Calculated properties

Bi6Cu2SiGeSe14 (P3)
functional: PBEsol+D3(BJ)
remark: doubtful: it includes the strain energy of another functional's geometry
ΔE_mix vs. P63 Bi3CuSiSe7 and P63 Bi3CuGeSe7: 0.562 meV atom⁻¹